compound	space group	case	theory	remark	result
orthorhombic Ag2MnSbSe4	Pmn2_1	-	PBEsol+DMFT	-	max. long-lived d moment (PM state) 4.124 Bohr magnetons; highest instantaneous on-site magnetic moment of the d electrons 4.215 Bohr magnetons
trigonal HfTiI6	P-31m	neutral I vacancy defect, supercell of 24 atoms	PBEsol+DMFT	-	max. long-lived d moment (PM state) 1.756 Bohr magnetons; highest instantaneous on-site magnetic moment of the d electrons 2.016 Bohr magnetons
trigonal KAgRuCl6	P312	-	PBEsol+DMFT	-	max. long-lived d moment (PM state) 1.759 Bohr magnetons; highest instantaneous on-site magnetic moment of the d electrons 2.132 Bohr magnetons
rhombohedral Ni3Ge2	R-3m	-	PBEsol+DMFT	-	max. long-lived d moment (PM state) 0.058 Bohr magnetons; highest instantaneous on-site magnetic moment of the d electrons 0.995 Bohr magnetons; quasiparticle mass enhancement 1.282
cubic NbIrCo4	F-43m	Mn-on-Co substitution, substituted fraction x = 1/16	PBEsol+DMFT	-	max. long-lived d moment (PM state) 2.525 Bohr magnetons; highest instantaneous on-site magnetic moment of the d electrons 2.996 Bohr magnetons
AlB2-type NbB2	P6/mmm	Br substituting for B, 12.5% Br	PBEsol+DMFT	-	max. long-lived d moment (PM state) 0.106 Bohr magnetons; highest instantaneous on-site magnetic moment of the d electrons 1.700 Bohr magnetons
tetragonal MnFeSn4	I422	-	PBEsol+DMFT	-	max. long-lived d moment (PM state) 2.830 Bohr magnetons; highest instantaneous on-site magnetic moment of the d electrons 3.152 Bohr magnetons
cubic TaRuCoAl	F-43m	Ga-on-Al substitution, substituted fraction x = 1/8	PBEsol+DMFT	-	max. long-lived d moment (PM state) 0.587 Bohr magnetons; highest instantaneous on-site magnetic moment of the d electrons 1.496 Bohr magnetons
CsNaLaRuO6	F-43m	-	PBEsol+DMFT	-	max. long-lived d moment (PM state) 0.512 Bohr magnetons; highest instantaneous on-site magnetic moment of the d electrons 1.762 Bohr magnetons; quasiparticle mass enhancement 1.278
hexagonal YCo3Ga2	P6/mmm	neutral native Ga interstitial, supercell of 36 atoms	PBEsol+DMFT	-	max. long-lived d moment (PM state) 0.423 Bohr magnetons; highest instantaneous on-site magnetic moment of the d electrons 1.478 Bohr magnetons
hexagonal ZrFe6Ge6	P6/mmm	(10-11)-oriented surface, 3.8 Å thick	PBEsol+DMFT	not the ground state	max. long-lived d moment (PM state) 1.810 Bohr magnetons; highest instantaneous on-site magnetic moment of the d electrons 2.352 Bohr magnetons; quasiparticle mass enhancement 2.938
cubic Mn3FeIr12	Im-3m	-	PBEsol+DMFT	-	max. long-lived d moment (PM state) 1.491 Bohr magnetons; highest instantaneous on-site magnetic moment of the d electrons 2.510 Bohr magnetons; quasiparticle mass enhancement 1.953
monoclinic Ca2Co3O8	C2/m	-	PBEsol+DMFT	-	max. long-lived d moment (PM state) 0.981 Bohr magnetons; highest instantaneous on-site magnetic moment of the d electrons 1.558 Bohr magnetons
tetragonal HfNbSn	I4/mmm	(001)-oriented surface, 15.2 Å thick	PBEsol+DMFT	-	max. long-lived d moment (PM state) 0.065 Bohr magnetons; highest instantaneous on-site magnetic moment of the d electrons 1.708 Bohr magnetons; quasiparticle mass enhancement 1.044
orthorhombic Zr2TiSiO8	Cmm2	Nb-on-Ti substitution, substituted fraction x = 1/4	PBEsol+DMFT	-	max. long-lived d moment (PM state) 0.745 Bohr magnetons; highest instantaneous on-site magnetic moment of the d electrons 1.480 Bohr magnetons
orthorhombic NiTi2O5	Cmcm	-	PBEsol+DMFT	-	max. long-lived d moment (PM state) 1.853 Bohr magnetons; highest instantaneous on-site magnetic moment of the d electrons 1.897 Bohr magnetons
infinite-layer CaCuO2	-	-	PBEsol+DMFT	-	max. long-lived d moment (PM state) 0.220 Bohr magnetons; highest instantaneous on-site magnetic moment of the d electrons 0.789 Bohr magnetons; quasiparticle mass enhancement 1.992
Hf2Ni2Au	P4/mbm	-	PBEsol+DMFT	-	max. long-lived d moment (PM state) 0.039 Bohr magnetons; highest instantaneous on-site magnetic moment of the d electrons 1.028 Bohr magnetons; quasiparticle mass enhancement 1.073
orthorhombic Ru3NiAl6	Amm2	neutral Al vacancy defect (site 1 of 6), supercell of 30 atoms	PBEsol+DMFT	-	max. long-lived d moment (PM state) 0.066 Bohr magnetons; highest instantaneous on-site magnetic moment of the d electrons 1.386 Bohr magnetons
L12 Ni3Ge	Pm-3m	Co substituting for Ge, 1 in 8	PBEsol+DMFT	-	max. long-lived d moment (PM state) 1.689 Bohr magnetons; highest instantaneous on-site magnetic moment of the d electrons 1.919 Bohr magnetons
tetragonal MnIr2Al3	P4/mmm	-	PBEsol+DMFT	-	max. long-lived d moment (PM state) 2.434 Bohr magnetons; highest instantaneous on-site magnetic moment of the d electrons 2.869 Bohr magnetons
orthorhombic HfCoSi	Pnma	(001)-oriented surface, 3.5 Å thick	PBEsol+DMFT	-	max. long-lived d moment (PM state) 0.149 Bohr magnetons; highest instantaneous on-site magnetic moment of the d electrons 1.425 Bohr magnetons; quasiparticle mass enhancement 1.198
θ-MnN	I4/mmm	-	PBEsol+DMFT	-	max. long-lived d moment (PM state) 3.710 Bohr magnetons; highest instantaneous on-site magnetic moment of the d electrons 3.887 Bohr magnetons
RhNi3	P63/mmc	-	PBEsol+DMFT	-	max. long-lived d moment (PM state) 0.293 Bohr magnetons; highest instantaneous on-site magnetic moment of the d electrons 1.234 Bohr magnetons; quasiparticle mass enhancement 1.857